Formula; Symmetry; System; Functional; Electron affinity χ [eV]
GeSiN2O; Cc; (010) surface, 11.3 Å film; DFT (LDA); 4.2